Simulation summary

Calculations on AlZnPd2 (No. 225) with r2SCAN meta-GGA yield a plasma frequency of 8.30 eV, a rms Fermi velocity of 10.4 ×10⁵ m/s and a resistivity times mean free path of 7.55 ×10⁻¹⁶ Ω m².
Calculations on MgSc2Y3 (No. 123) with r2SCAN meta-GGA yield a unscreened plasma energy of free electrons of 2.27 eV, a least unscreened plasma energy over polarisations of 1.67 eV, a lowest plasmon of 12.11 eV, a sunlight absorbed by an opaque piece of 45 %, a daylight through a 10 nm film of 29 % and a width of hyperbolic range of 0.00 eV.